Computed values

HSE06 + one-dimensional multiphonon theory run on m-HfO2, La–vacancy complex (La_Hf–V_O), 3-coordinate O site, mean O–Hf bond length 2.08 Å, spin-only moments 1 μB (charge +2) and 0 μB (charge +1) (remark: the host also self-traps holes; from an extrapolated curve; such values missed their lab check badly, and real capture can be far faster) finished: hole capture cross section by direct multiphonon emission at 300 K for the defect in charge state +1 = 4.3e-20 cm², hole capture cross section by direct multiphonon emission at 150 K for the defect in charge state +1 = 4.3e-23 cm², hole capture cross section by direct multiphonon emission at 450 K for the defect in charge state +1 = 8.7e-19 cm², Cp (300 K, direct multiphonon capture, defect charge q = +1 before capture) = 2.8e-13 cm³/s, thermal activation energy of σp near 300 K, hole capture by the defect in charge state +1 = 0.22 eV
HSE06 + one-dimensional multiphonon theory run on 4H-SiC, vacancy on the C sublattice (V_C), at a cubic (k) C lattice site, total spin moment 0 μB in the +2 charge state and 1 μB in the +1 charge state (remark: the carrier changes its orbital on the way; such values missed their lab check badly, and real capture can be far faster) finished: hole capture cross section by direct multiphonon emission at 300 K for the defect in charge state +1 = 2.8e-21 cm², hole capture cross section by direct multiphonon emission at 150 K for the defect in charge state +1 = 1.2e-22 cm², hole capture cross section by direct multiphonon emission at 450 K for the defect in charge state +1 = 2.6e-20 cm², Cp (300 K, direct multiphonon capture, defect charge q = +1 before capture) = 2.6e-14 cm³/s, thermal activation energy of σp near 300 K, hole capture by the defect in charge state +1 = 0.14 eV
HISS + one-dimensional multiphonon theory with HSE06 coupling run on wurtzite GaN [No. 186], Ti interstitial defect (Ti_i), M_tot = 1 μ_B at q = +3, M_tot = 2 μ_B at q = +2 (remark: one vibration describes it poorly; depends on where the coupling is taken; such values missed their lab check badly, and real capture can be far faster) finished: electron capture cross section by direct multiphonon emission at 300 K for the defect in charge state +3 = 2.4e-16 cm²
HSE06 + one-dimensional multiphonon theory run on β-Si3N4, N-site Sb (Sb_N), 3-coordinate N site, mean N–Si bond length 1.74 Å, spin-only moments 1 μB (charge +1) and 0 μB (charge 0) (remark: it has rearranged away from the named sites; one charge is never the lowest (negative U); other routes probably dominate; such values missed their lab check badly, and real capture can be far faster) finished: hole capture cross section by direct multiphonon emission at 300 K for the defect in charge state 0 = 3.4e-19 cm², hole capture cross section by direct multiphonon emission at 150 K for the defect in charge state 0 = 3.7e-19 cm², hole capture cross section by direct multiphonon emission at 450 K for the defect in charge state 0 = 3.9e-19 cm², Cp (300 K, direct multiphonon capture, defect charge q = 0 before capture) = 3.9e-12 cm³/s, thermal activation energy of σp near 300 K, hole capture by the defect in charge state 0 = 0.00 eV